First-principles data

At the r2SCAN+rVV10 level, ScZrTe4 (space group P2/m) shows a states at Fermi level with spin-orbit coupling of 0.34 per eV per atom.